{"compound": "initially bare Si0.5Ge0.5(100), with buckled dimers (p(2×2)), after adsorbing 3.3 H per nm²", "system": "1.23 nm² cell", "method": "r²SCAN+rVV10", "remark": "from a provisional projection; one random arrangement of the alloy", "mean ICOHP of the intact back bonds to Ge, Si before the modification (surface Ge bonded to 1 H of the added atoms) [eV]": -4.79, "mean ICOHP of the intact back bonds to Ge, Si after the modification (surface Ge bonded to 1 H of the added atoms) [eV]": -5.14}